Task: estimate the r2SCAN+SOC result for Zn2Sn2P3Sb (C2).
Answer: harmonic mean of the directional hole effective masses 0.125 m_e

Q: What does WC give for BeZnTe2 (Pmc2_1)?
A: The harmonic mean of the directional hole effective masses is 0.310 m_e.

Q: What does LMBJ give for YAlWS6 (P312) (remark: doubtful)?
A: The harmonic mean of the directional hole effective masses is 0.447 m_e.

Q: What does PBEsol give for CsGaGeSeS3 (P1) (remark: doubtful)?
A: The harmonic mean of the directional hole effective masses is 1.736 m_e.

Q: What does r2SCAN give for LiTaRuSi (F-43m)?
A: The harmonic mean of the directional hole effective masses is 0.595 m_e.

Q: What does PBEsol+D3(BJ) give for ordered CdS0.2Se0.8 (I-4)?
A: The harmonic mean of the directional hole effective masses is 0.150 m_e.

Task: estimate the TASK result for LiTaF6 (C2/m) (remark: doubtful).
Answer: harmonic mean of the directional hole effective masses 4.165 m_e

Q: What does r2SCAN+D3(BJ) give for Ba4O3 (P-43m)?
A: The harmonic mean of the directional hole effective masses is 0.493 m_e.

Q: What does PBEsol give for lithium indium oxide (P3m1) (remark: doubtful)?
A: The harmonic mean of the directional hole effective masses is 1.201 m_e.

Q: What does BEEF-vdW give for calcium metaniobate (C2/m) (remark: doubtful)?
A: The harmonic mean of the directional hole effective masses is 1.692 m_e.

Task: estimate the r2SCAN+D3(BJ) result for Li3AgGe2O6 (P21) (remark: doubtful).
Answer: harmonic mean of the directional hole effective masses 4.154 m_e

Task: estimate the r2SCAN result for Sc3In3BN7 (R3m) (remark: doubtful).
Answer: harmonic mean of the directional hole effective masses 1.557 m_e